Calculated properties

Formula & Space group & System & Theory & Result \\
\hline
Ti2MoNi9 & P4/mmm, #123 & neutral nickel on the titanium site, supercell size: 48 atoms & HSE06 & density of states within about 0.4 eV of the Fermi level 0.601 states/eV per atom \\
BaNi3Zn2 & P6/mmm, #191 & neutral interstitial neon atom, supercell size: 36 atoms & LDA & density of states within about 0.4 eV of the Fermi level 0.481 states/eV per atom \\
Ba2As & Pnma, #62 & neutral barium vacancy (9-fold site), supercell size: 24 atoms & r2SCAN+SOC & density of states within about 0.4 eV of the Fermi level 0.749 states/eV per atom \\
Ir4Cu3Ni & Fmm2, #42 & - & LDA & density of states within about 0.4 eV of the Fermi level 1.023 states/eV per atom \\
Sc4InC2S & P-6m2 & - & HSE06 & density of states within about 0.4 eV of the Fermi level 0.162 states/eV per atom \\
TaBSe & R-3m, #166 & neutral tantalum interstitial, supercell size: 24 atoms & OFR2 & density of states within about 0.4 eV of the Fermi level 0.416 states/eV per atom \\
NiCu3O6 & Cmmm, #65 & hydrogen replacing oxygen (4-fold site), substituted fraction x = 1/18 & PBEsol & density of states within about 0.4 eV of the Fermi level 0.661 states/eV per atom; spin polarisation near the Fermi level -1.53 %; net spin moment of the cell 0.921 μB; largest spin moment on one atom 0.248 μB \\
Mg2ScZn & I4/mmm & La substituting for Sc, 1 in 10 & PBEsol & density of states within about 0.4 eV of the Fermi level 0.532 states/eV per atom \\